Computed values

single Ni-for-Mo substitution 2.4 Å under the terminating Si plane of Mo3Si(110) | rev-vdW-DF2 | height of Ni above the clean surface's top atoms -2.49 Å | displacement of Ni from the lattice site 0.16 Å | distance from Ni to the nearest Si 2.37 Å | distance from Ni to the nearest Mo 2.50 Å | Bader charge of Ni -0.31 e | largest displacement of a host atom 0.32 Å